{"formula": "KNaV2O6", "sg": "C2/c", "xc": "r²SCAN", "bulk/shear modulus ratio": 1.83, "longitudinal acoustic velocity [km/s]": 4.82, "transverse wave speed cT [km/s]": 2.71, "vm [km/s]": 3.01, "Debye temperature (ΘD) [K]": 365, "κ_min [W/m-K]": 0.94}
{"formula": "Ca2AgSn5", "sg": "I-42m", "xc": "r²SCAN", "remark": "metallic, and in good metals electrons carry most of the heat", "bulk/shear modulus ratio": 3.40, "longitudinal acoustic velocity [km/s]": 2.97, "transverse wave speed cT [km/s]": 1.36, "vm [km/s]": 1.54, "Debye temperature (ΘD) [K]": 154, "κ_min [W/m-K]": 0.36}